Task: estimate the r2SCAN meta-GGA result for Al3TiRh4 (P4/mmm).
Answer: ρ 8.241 g cm⁻³, average nearest-neighbor distance ⟨dNN⟩ 2.600 Å, unit-cell edge length a 4.248 Å, c 6.034 Å and average nearest-neighbor distance at the 8-coordinate Al site 2.602 Å

Q: What does r2SCAN meta-GGA give for ordered Cd0.5Hg0.5Se (R3m)?
A: The ρ is 6.696 g cm⁻³, the average nearest-neighbor distance ⟨dNN⟩ is 2.664 Å, the unit-cell edge length a is 4.357 Å, the c is 42.62 Å and the average nearest-neighbor distance at the 4-coordinate Se site is 2.667 Å.